Computed values

Compound; Case; Functional; Remark; Result
oxygen-doped GaSb (F-43m) with a dopant concentration of 2.7×10²⁰ atoms/cm³ (1.56% of the antimony replaced); neutral dopant superlattice, lattice fixed at the undoped r2SCAN+rVV10 value, 3m site, without SOC; r2SCAN; "not checked against measurements; another form is close in energy, and other methods may prefer it"; "computed VBM-referenced mean energy of the in-gap impurity band (IB) 0.37 eV; computed lower edge of the in-gap impurity band relative to the VBM 0.00 eV; computed highest energy of the in-gap dopant band relative to the VB edge 0.53 eV; proportion of in-gap impurity band states occupied by electrons 50 %; fraction of the in-gap impurity band localized on O 5 %; in-gap IB weight on the NN atoms of O 25 %"
Zn2SnO4 (P4122) with Ce at 1.5×10²¹ cm⁻³ on 12.5% of Sn sites; neutral dopants in a periodic supercell, undoped r2SCAN lattice parameters, without SOC; LAK on r2SCAN geometries; not checked against measurements; "computed VBM-referenced mean energy of the in-gap impurity band (IB) 2.29 eV; computed lower edge of the in-gap impurity band relative to the VBM 2.29 eV; computed highest energy of the in-gap dopant band relative to the VB edge 2.29 eV; proportion of in-gap impurity band states occupied by electrons 0.0 %; fraction of the in-gap impurity band localized on Ce 99 %; in-gap IB weight on the NN atoms of Ce 0.0 %"
tin-doped InAs (F-43m) with a dopant concentration of 2.8×10²⁰ atoms/cm³ (1.56% of the arsenic replaced); periodic impurity array (q = 0), undoped r2SCAN+rVV10 latt. params., w/o SOC; r2SCAN; "not checked against measurements; its carriers are neither clearly free nor bound; the valence band edge is ill-defined"; "computed VBM-referenced mean energy of the in-gap impurity band (IB) 0.06 eV; computed lower edge of the in-gap impurity band relative to the VBM 0.01 eV; computed highest energy of the in-gap dopant band relative to the VB edge 0.15 eV; proportion of in-gap impurity band states occupied by electrons 71 %; fraction of the in-gap impurity band localized on Sn 14 %; in-gap IB weight on the NN atoms of Sn 12 %"
InGaZnO4 in the R3m structure with 11.1% As occupancy of the Ga positions (dopant density 1.4×10²¹ cm⁻³); layered Ga/Zn ordering, periodically repeated neutral impurities of C_s symmetry, r2SCAN lattice of the pure host crystal, spin-orbit coupling not included; HSE06 on r2SCAN geometries; "not checked against measurements; another form is close in energy, and other methods may prefer it"; "computed VBM-referenced mean energy of the in-gap impurity band (IB) 1.69 eV; computed lower edge of the in-gap impurity band relative to the VBM 1.38 eV; computed highest energy of the in-gap dopant band relative to the VB edge 1.76 eV; proportion of in-gap impurity band states occupied by electrons 100 %; fraction of the in-gap impurity band localized on As 25 %; in-gap IB weight on the NN atoms of As 56 %"